Simulation summary

tetragonal Pd2AuMg (P4/mmm) by DFT-HSE06 → formation energy per atom -0.65 eV/atom
Sc2Se3 (R-3) by DFT-r2SCAN → formation energy per atom -1.97 eV/atom